DFT results

Task: estimate the DFT (PBE) result for the (112̄0) surface of P2-sodium cobalt oxide (film 4.4 angstroms in thickness).
Answer: mean distance to the nearest neighbour 1.950 Å, distance between the film's outermost nuclei 3.624 Å and shortest distance between two atoms 1.804 Å

Q: What does DFT (PBE) give for the (001) surface of MnP-type ZrTe in Pnma (3.5 Å film)?
A: The mean distance to the nearest neighbour is 2.943 Å, the distance between the film's outermost nuclei is 2.541 Å and the shortest distance between two atoms is 2.943 Å.